Computed values

compound & space group & functional & remark & mixing energy relative to YInS₃ and LaInS₃ in the Pnma structure [meV per atom] \\
\hline
In₂YLaS₆ & Pmn2₁ & HSE06 hybrid DFT & doubtful: it includes the strain energy of another functional's geometry & 2.488 \\